Computed values

Compound  Space group  System  Functional  Remark  Electron affinity χ [eV]
orthorhombic CaTaO2N(100)  Pmc21  terminated by N over Ta, from the bulk band edges  r2SCAN meta-GGA  -  3.65
chalcopyrite CuBSe2(101)  I-42d  terminated by Se over B, from the bulk band edges  HSE06 hybrid DFT  -  3.27
Ba4HfAs4  P42/nmc  (110) surface, ending in 2 Ba over 2 As, from the bulk band edges  r²SCAN+rVV10  -  2.12
B-type Dy2O3(010)  -  terminated by Dy2O3 over Dy2O3, from the bulk band edges  HSE06 hybrid DFT  4f levels left out  0.08
In7AlAs8  F-43m  (100) surface, ending in half a plane of In over 4 As, from the bulk band edges  r²SCAN+rVV10  -  4.39
Zn4B6O12Te  I-43m  (110) surface, ending in half a plane of B over 2 O, from the bulk band edges  r2SCAN meta-GGA  -  2.23
trigonal CsK2Sc(PO4)2(0001)  P-3m1  terminated by a half layer of Cs over O, from the bulk band edges  r2SCAN meta-GGA  -  0.60
monoclinic SrSn(PO4)2(20-1)  C2/c  terminated by a half layer of Sr over O, from the bulk band edges  HSE06 hybrid DFT  -  2.86
tetragonal YPS4(101)  I41/acd  terminated by 3 S over Y2S2 and 2 S, from the bulk band edges  HSE06 hybrid DFT  -  3.46
monoclinic AgGaTeSe(110)  Cc  terminated by Ag over Te, from the bulk band edges  r²SCAN+rVV10  -  4.46
orthorhombic Cu3VTe2Se2(110)  Cmm2  terminated by a half layer of Cu over Te, from the bulk band edges  r2SCAN meta-GGA  -  3.62
Ca4Ru2O9  P21/c  (10-1) surface, ending in 3 O over CaRu2, from the bulk band edges  HSE06 hybrid DFT  -  3.46
hexagonal Cs3Nb2Br9(0001)  P63/mmc  terminated by Cs over 3 Br, from the bulk band edges  r²SCAN+rVV10  -  3.69
monoclinic CaBi2O4(10-1)  C2/c  terminated by O over O and Ca2Bi2, from the bulk band edges  r2SCAN meta-GGA  -  2.15
rhombohedral Ba2CaSi2O6(0001)  R-3m  terminated by Si over Ba, from the bulk band edges  r2SCAN meta-GGA  -  1.51
tetragonal La2IrO5(210)  I4/m  terminated by LaO over IrO3, from the bulk band edges  r2SCAN meta-GGA  -  3.85
monoclinic Ca4Al2Si2O11(100)  C2  terminated by Ca over a half layer of O and O, from the bulk band edges  r2SCAN meta-GGA  -  0.27
Sb2Te3  C2/m  (001) surface, ending in 2 Te over Sb, from the bulk band edges  HSE06 hybrid DFT  -  4.47
Ge3As2Se6  R-3m  (01-111) surface, ending in Se over Ge3As2Se4, from the bulk band edges  r²SCAN+rVV10  -  4.17
tetragonal In2GeTe(101)  I-42d  terminated by a half layer of In over Te, from the bulk band edges  HSE06 hybrid DFT  -  4.37
Pd(SeO3)2  P21/c  (011) surface, ending in O over Se and O, from the bulk band edges  HSE06 hybrid DFT  -  7.02
orthorhombic YF3(001)  -  terminated by 2 F over F, from the bulk band edges  HSE06 hybrid DFT  -  -0.16
C26H28CdN4O8  P-1  (010) surface, ending in H over half a plane of H, CH, C2ON, CH (out of CH2), H (out of CH2), C, C, C, C, H, half a plane of H, CN and H, from the bulk band edges  r²SCAN+rVV10  -  1.68
C16H20Cl2FeMnN6O2  P-1  (10-1) surface, ending in 3 H over H, from the bulk band edges  HSE06 hybrid DFT  -  0.78
triclinic C6H12Ga4O18P6(011)  P-1  terminated by a half layer of O over O, P, H, GaHO, a half layer of O and C, from the bulk band edges  HSE06 hybrid DFT  -  4.65
orthorhombic In2TiO3(101)  Pnma  terminated by In over In and O, from the bulk band edges  r²SCAN+U  -  3.37
AlAsO4  P3121  (01-12) surface, ending in O over O, from the bulk band edges  HSE06 hybrid DFT  -  3.12
monoclinic Rb2C6O4Br2·2H2O(11-1)  P21/c  terminated by Br (out of BrH) over a half layer of Rb2O2, H (out of BrH) and OH, from the bulk band edges  r²SCAN+rVV10  -  3.47
tetragonal Ba4SrSn5O15(102)  P4/mmm  terminated by SnO2 over BaO, SnO2, BaO, SnO2, BaO, SnO2 and BaO, from the bulk band edges  r2SCAN meta-GGA  -  3.93
BaCa2Te3  P-3m1  (10-11) surface, ending in half a plane of Ba over Te, from the bulk band edges  HSE06 hybrid DFT  -  2.23
monoclinic CuAs2(001)  P21/c  terminated by CuAs over As, from the bulk band edges  HSE06 hybrid DFT  -  4.06
LaInO3  P63cm  (21-30) surface, ending in half a plane of O over 0.5 In (out of LaInO), half a plane of O, LaIn0.5O2 (out of LaInO3) and LaInO3, from the bulk band edges  r2SCAN meta-GGA  -  3.03